Calculations on Mg₆O₁₂SeW (R-3, No. 148) with PBEsol yield a conduction-band effective mass of 0.73 m_0. With PBEsol, we obtain for La₅O₉Y (P3m1, No. 156) (remark: doubtful) a conduction-band effective mass of 1.36 m_0. Calculations on cubic ZrO2 (Fm-3m) with BLYP yield a conduction-band effective mass of 0.88 m_0. Calculations on low quartz (O₂Si) with PBE+D3(BJ) yield a conduction-band effective mass of 0.50 m_0. Experimentally, O2Si (amorphous) has an electron mass of 0.5 m_e (film, tunnelling effective mass, thermally grown thin oxide, Fowler-Nordheim tunnelling). With PBEsol, we obtain for Mg₂O₄Si (Fd-3m, No. 227) a conduction-band effective mass of 0.38 m_0. Calculations on HfSe₈Zr₃ (P-43m, No. 215) with TASK yield a conduction-band effective mass of 0.56 m_0. With vdW-DF-C09, we obtain for AlO₃Sc (R3c, No. 161) a conduction-band effective mass of 3.28 m_0. Calculations on matlockite-type BaBrF with PW91 yield a conduction-band effective mass of 0.54 m_0. With PBEsol, we obtain for GaInSc₂Se₆ (R3, No. 146) (remark: doubtful: two programs disagree under PBEsol) a conduction-band effective mass of 0.23 m_0. With PBE+D3, we obtain for Cd2MgZnSe4 (P2221) a conduction-band effective mass of 0.11 m_0. With PBE, we obtain for NaLiC2 (C2) a conduction-band effective mass of 0.92 m_0. With PBEsol, we obtain for Cd₂O₆SiSn (R3, No. 146) (-1.2% biaxial strain in the (10-10) plane) a conduction-band effective mass of 0.22 m_0. With PBE, we obtain for Ga₂MgS₂Se₂ (C2, No. 5) a conduction-band effective mass of 0.21 m_0. Calculations on SZn (P6₃mc, No. 186) (-0.75% uniaxial strain along [0001]) with PBEsol yield a conduction-band effective mass of 0.17 m_0. In experiments on unstrained SZn (hexagonal (C6v)), the electron mass is 0.28 m_e (single crystal). With WC, we obtain for CdZnGeO4 (Imma) a conduction-band effective mass of 0.18 m_0. With PBE, we obtain for monoclinic HfO2 (P21/c) (-1% biaxial strain in the (001) plane) a conduction-band effective mass of 1.44 m_0. With PBEsol, we obtain for In3GaP4 (R3m) (+3% uniaxial strain along [0001], other dimensions held) a conduction-band effective mass of 0.04 m_0. With WC, we obtain for CaSrTe₂ (P4/mmm, No. 123) (remark: doubtful) a conduction-band effective mass of 0.35 m_0. With r²SCAN, we obtain for GeO₄Sn (Pnc2, No. 30) (+1.5% biaxial strain in the (001) plane) a conduction-band effective mass of 0.20 m_0. Calculations on cubic perovskite BaO₃Ti (+2.4% biaxial strain in the (001) plane) with PBEsol yield a conduction-band effective mass of 0.60 m_0. In the lab, BaO3Ti (P4mm) shows an electron mass of 6.5 m_e (n-type). Calculations on thortveitite (Sc2Si2O7) (C2/m) with r²SCAN yield a conduction-band effective mass of 1.98 m_0. Calculations on Ag₂As₂Cs₃K (Pm, No. 6) with PBE yield a conduction-band effective mass of 0.28 m_0. Calculations on O₈SbTaY₂ (Cm, No. 8) with PBE (remark: doubtful) yield a conduction-band effective mass of 1.53 m_0. With r²SCAN, we obtain for BaCaMg₄P₄ (P2/m, No. 10) (+3% biaxial strain in the (100) plane, other dimensions held) a conduction-band effective mass of 0.39 m_0.